Computed values

| formula | system | theory | remark | total energy of the corresponding bulk phase relative to the bulk m-phase (P21/c) [meV per cation] |
|---|---|---|---|---|
| a free-standing (110) film of 6 cation layers cut from tetragonal (P42/nmc) Hf0.5Zr0.5O2 | indexed on a 3.6 × 3.6 × 5.2 Å cell, Hf and Zr in alternate planes, 2×1 cell, bare, held to its symmetry | r²SCAN+rVV10 | not checked against measurements | 94.9 |
| a free-standing (011) film of 8 cation layers cut from polar orthorhombic (Pca21) HfO2 | polar axis c, with 3 × (O replaced by NH) on each face per 37 Å² cell | PBEsol on r²SCAN+rVV10 geometries | not checked against measurements | 60.0 |
| free-standing (100) slab of cubic (Fm-3m) ZrO2 with 2 cation layers | unpassivated, symmetry enforced | r²SCAN+rVV10 | not checked against measurements | 138.1 |